{"formula": "Y2Br5", "sg": "P21/m", "xc": "r2SCAN+rVV10", "exfoliation energy (E_exf) [meV Å⁻²]": 14.5, "exfoliation energy [meV per atom]": 62, "monolayer E_vac − E_VBM [eV]": 4.49, "χ (monolayer) [eV]": 3.77}